Formula	Symmetry	Method	Result
SrPd₂AsP	I4/mmm, no. 139	DFT (r2SCAN)	volume 19.2 Å^3/atom
PrY₃S₆	P2₁/m, no. 11	DFT (r2SCAN)	electron effective mass 0.74 m₀
LaCrTeO6	P-31c	r2SCAN+U	⟨μ_spin(Cr)⟩ including induced moments 3 μB
NaCu₂O₂	Pnma, no. 62	r2SCAN+U	V_zz at the Na nucleus -1.12 ×10²¹ V/m²; asymmetry parameter of the electric field gradient at Na 0.74; unsigned quadrupole coupling constant (QCC) of Na 2.81 MHz; highest ν_NQR(Na) 1.53 MHz